Calculated properties

Formula	System	Functional	Remark	Result
SiH2I adsorbed on Ru/Si-terminated CsCl-type RuSi(110) precovered with 12.3 O per nm²	0.97 nm² cell	rev-vdW-DF2	the surface itself rearranges; the layer rearranges into a lower form than its reference; an adsorbed state may be short-lived; the layer has a lower arrangement that the search missed; the search may have missed a lower arrangement of the layer; may include a further rebuilding of the surface	Bader net charge Q_ads 0.13 e; work-function difference between the surface with and without the adsorbate 0.00 eV; highest-frequency harmonic mode of the adsorbate 2144 cm^-1
SiClI(ads) on the mixed Sc–Si termination of ScSi(010) (unit cell edges c < a < b)	-	rev-vdW-DF2	-	Bader net charge Q_ads -1.19 e; work function change upon adsorption at one adsorbate per 1.16 nm² 1.28 eV; highest-frequency harmonic mode of the adsorbate 393 cm^-1